Simulation summary

crystal & system & method & remark & result \\
\hline
(0001)-oriented α-Al2O3 with its surface hydroxylated to 15.3 bridging OH per nm² & Al atom (in C3H9Al, which has no bond to the surface; bonded to 3 C) of the adsorbed product of the step O-SiMe3* + Al2Me6 → O-Al2Me5* + SiMe4 (earlier: SiMe3(NMe2) binds at O-H and loses NMe2 as HNMe2), coverage 0.73 × 10¹⁴ cm⁻² & HSE06 ΔSCF on r2SCAN+rVV10 geometries & not checked against measurements; the product may have lower forms & core-level Al 2p3/2 binding-energy shift (relative to Al bonded to 4 C in gaseous Al2Me6) -1.70 eV \\
RuAl(110) (clean surface) & surface Al atom (bonded to 6 Ru and 3 Al, and to C and W of the adsorbate; 0.1 Å below the adsorbate-free surface's top heavy atom) beside intact adsorbed W(CO)6, coverage 1.00 × 10¹⁴ cm⁻² & RPBE ΔSCF on r2SCAN+rVV10 geometries & its lab check passed, but had no case like this; at best metastable, as a reacted form is lower & Al 2p3/2 relative binding energy (substrate line set to zero) 0.57 eV \\
NiAl(110) (clean surface) & surface Al atom (bonded to 6 Ni and 4 Al, and to Zn of the adsorbate; level with the adsorbate-free surface's top heavy atom; one of 2 alike) beside intact adsorbed ZnMe2, coverage 1.08 × 10¹⁴ cm⁻² & r2SCAN ΔSCF on r2SCAN+rVV10 geometries & its lab check passed, but had no case like this; at best metastable, as a reacted form is lower & Al 2p3/2 relative binding energy (substrate line set to zero) -0.03 eV; initial-state contribution to the substrate-referenced aluminum 2p3/2 binding-energy shift 0.21 eV; final-state component of the Al 2p3/2 CLS (referenced to the substrate line) -0.24 eV \\
AlN(10-10) (clean surface) & surface Al atom (bonded to 3 N, and to Cl of the adsorbate; 0.1 Å below the adsorbate-free surface's top heavy atom; one of 2 alike) beside intact adsorbed SiH2Cl2, coverage 1.08 × 10¹⁴ cm⁻² & PBEsol ΔSCF on r2SCAN+rVV10 geometries & its lab check passed, but had no case like this; at best metastable, as a reacted form is lower & Al 2p3/2 relative binding energy (substrate line set to zero) 0.69 eV \\
hydroxylated α-cristobalite SiO2(101) (single silanols, 4.9 OH/nm²) & Al atom (in C4H10Al; bonded to 2 C, and to 2 O of the surface) of the adsorbed product of the step O-H* + AlEt3 → O-AlEt2* + C2H6, coverage 0.61 × 10¹⁴ cm⁻² & PBEsol ΔSCF on r2SCAN+rVV10 geometries & not checked against measurements; the product may have lower forms & XPS chemical shift of Al 2p3/2 relative to aluminum bonded to 3 C in gaseous triethylaluminum (TEA) -0.34 eV \\